Computed values

PBE+D3(BJ) predicts that Mg3ZnO4 [#166] (+1% strain applied along the [0001] axis) has an E_strain of 0.819 meV atom⁻¹ and a uniaxial stress (+ tensile, − compressive) of 3.045 GPa.